DFT results

| compound | symmetry | case | method | remark | local moment on the W atom (charge -3, in its PAW sphere) [μB] |
|---|---|---|---|---|---|
| monoclinic HfO2 | No. 14 | Hf-site W | r²SCAN | the spin is unsure | 0.78 |